Computed values

- As1 Ni1 Rh1 (space group P4/nmm), r2SCAN lattice parameters and atomic positions: LAK ballistic conductance per unit area across the (001) plane 0.218 ×10¹⁵ S/m², ballistic conductance per unit area across the (100) plane 0.287 ×10¹⁵ S/m², ballistic conductance per unit area across the (110) plane 0.260 ×10¹⁵ S/m², ballistic conductance per unit area across the (101) plane 0.266 ×10¹⁵ S/m², ballistic conductance per unit area across the (111) plane 0.256 ×10¹⁵ S/m²
- gaseous Co(MeCp), name: (methylcyclopentadienyl)cobalt: ωB97M-V//ωB97X-D3(BJ) Co 4s character of the added electron's orbital in the geometry-optimised anion 72 %, portion of the geometry-optimised anion's extra-electron orbital falling outside the shells occupied in the free atoms 25 %, rms radius of the added electron's orbital at the anion equilibrium geometry 2.4 Å
- bare W(110), S atom (bonded to H and C, and to 2 W of the surface) of intact adsorbed MeSH, coverage 0.88 per nm²: PBEsol ΔSCF on r2SCAN+rVV10 geometries (remark: not checked against measurements; at best metastable, as a reacted form is lower) core-level S 2p3/2 binding-energy shift (relative to S bonded to H and C in gaseous MeSH, after adding the adsorbate-free surface's work function) -0.40 eV
- amorphous InGaZnO4 generated with a cooling rate of 3 K/ps, O atom (bonded to 2 Ga and 1 Zn; 2.58 Å from the defect) at an O vacancy holding one H (charge -1; as H on metal; the missing O was bonded to 2 Ga and 1 Zn; nearest metals Ga at 1.6 Å, Zn at 1.7 Å, Ga at 2.1 Å, Ga at 3.1 Å and Zn at 3.5 Å): DFT (r2SCAN) (remark: not checked against measurements; a learned potential made the glass; it may ionize in a larger cell; metals trap two of the electrons, and in HSE06 such forms are almost never as stable as charge +1; without the cell's charged background, about 0.2 eV higher per unit of positive charge; with the core hole its sign may differ) initial-state O 1s core-level binding energy shift relative to the O average in the defect-free film -0.07 eV, initial-state ΔBE(O 1s) vs. the same atom without the defect 0.13 eV
- MoO2(C2H5)Br(a) → MoO2(C2H4)Br(a) + H(a) on the Mo(110) facet: rev-vdW-DF2 (remark: this method puts whole depositions too far uphill) reaction energy relative to isolated adsorbed species, without coadsorbate interactions -0.63 eV
- amorphous indium gallium zinc oxide with an atomic ratio of In:Ga:Zn = 3:1:1, O atom (of a hydroxyl; neighbours In at 2.24 Å (which has 5 O), In at 2.33 Å (6 O), In at 2.37 Å (6 O), Zn at 2.49 Å (5 O); H at 0.972 Å; 0.97 Å from the defect) at interstitial H (charge +1; as a hydroxyl; nearest metals Zn at 2.5 Å, In at 2.7 Å, Zn at 2.7 Å, In at 2.8 Å and Zn at 2.8 Å): HSE06 ΔSCF on r2SCAN geometries (remark: a learned potential made the glass; without the cell's charged background, about 0.2 eV higher per unit of positive charge) core-electron binding energy shift ΔCEBE of O 1s from the O mean in the defect-free film 1.13 eV
- the aqueous cleavage of the Ge-O bond of Ge(OH)2F-OSiH3 (a cluster model of SiGe's oxide) by F⁻, 3 further explicit waters, etchant at 1 mol/L, associative path: r2SCAN-D4/SMD//B3LYP-D4 (remark: this method missed its lab check) Int3 adduct free energy vs. free reactants (25 °C) 6.0 kJ/mol, fourth transition-state free energy with respect to infinitely separated reactants (germanium–oxygen bond cleavage, 25 °C) 9.7 kJ/mol, free energy of the product complex with respect to the isolated reactants at 25 °C -22.9 kJ/mol
- surface-fluorinated rutile GeO2(110) (5.6 F_t and 5.6 F_br per nm²), surface F atom (bonded to Ge; level with the surface's top heavy atom; one of 6 alike): r2SCAN+rVV10 interatomic distance between bonded F and Ge atoms 1.72 Å
- Ge (space group Fd-3m), periodically ordered alloy containing 1 Si_Ge per 2 Ge lattice sites, modeled as electrically neutral GeSi in a F-43m cell: DFT (r2SCAN) average lattice parameter a referred to the host unit cell 5.546 Å, ΔV per Si atom vs. the undoped host -3.2 Å³
- gas-phase dissociative ionization e⁻ + ZrF4(SMe2) → ZrF4⁺ + Me2S + 2 e⁻: ωB97M-V//ωB97X-D3(BJ) (remark: not checked against measurements) E_th (thermochemical, 0 K) 14.52 eV
- CuAl2 (space group I4/mcm), Ti-C pair (Ti on Al's site and interstitial C), θ phase structure, 96-site supercell, 2.01 Å apart, sharing 2 host neighbours, C beside 2 Al and 2 Cu: DFT (r2SCAN) relaxation volume change ΔV_rel on pairing -1.7 Å³, maximum displacement d_max of the host atoms 0.48 Å, net Bader charge of titanium 1.22 e, closest Ti-Al contact 2.73 Å, off-center displacement of Ti 0.44 Å, net Bader charge of carbon -2.33 e
- single gas-phase pair of neutral Cl and Fe atoms, lowest-lying state found, central collision (b = 0), energy in the centre-of-mass frame: scalar-relativistic Hartree-Fock (remark: not checked against measurements) distance of closest approach at 1 eV 1.692 Å, distance of closest approach at 3 eV 1.623 Å, distance of closest approach at 10 eV 1.448 Å, distance of closest approach at 30 eV 1.198 Å, distance of closest approach at 100 eV 0.908 Å, distance of closest approach at 300 eV 0.694 Å
- gaseous gallium trifluoride (GaF3), Ga atom (bonded to 3 F), single molecule in vacuum: RPBE ΔSCF on r2SCAN+rVV10 geometries (remark: its lab check passed, but lacked some of these elements) Ga 2p3/2 core-level shift with respect to Ga bound to 3 C in gaseous Ga(CH3)3 3.76 eV
- B substituting for Al at the 180° domain wall on (21-30) in wurtzite AlN, IDB* model, kink interval 2½ cells, step mechanism: kink motion, charge: 0, wall area per defect: 123 Å²: r2SCAN on r2SCAN+rVV10 geometries (remark: not checked against measurements) defect–wall interaction energy, with attraction counted as positive 0.223 eV, magnitude of the defect energy difference between the two domains 0.000 eV
- the gas-phase dissociative electron attachment e⁻ + HfEtCl2 → HfEtCl⁻ + Cl: ωB97M-V//ωB97X-D3(BJ) (remark: not checked against measurements) E_th (thermochemical, 0 K) 4.42 eV
- amorphous indium gallium zinc oxide with an atomic ratio of In:Ga:Zn = 1:1:4, In atom (neighbours O at 2.07, 2.12, 2.20, 2.25, 2.39 and 2.57 Å; nearest metal Zn at 3.11 Å; 3.91 Å from the defect) at an O vacancy holding two H (charge +1; as two H on metals; the missing O was bonded to 2 In and 2 Zn; nearest metals Zn at 2.0 Å, In at 2.0 Å, Zn at 2.2 Å, In at 2.9 Å and Ga at 3.0 Å): LAK on r2SCAN geometries (remark: a learned potential made the glass; the structure isn't a minimum in HSE06; the isotropic part lacks core polarization; this form is never the stable one in HSE06) A_iso(¹¹⁵In) -42.2 MHz, smallest-magnitude eigenvalue of the In-115 hyperfine matrix -40.9 MHz, ¹¹⁵In HFCC (intermediate-magnitude principal component) -42.4 MHz, principal hyperfine parameter A_ii of ¹¹⁵In (largest in magnitude) -43.3 MHz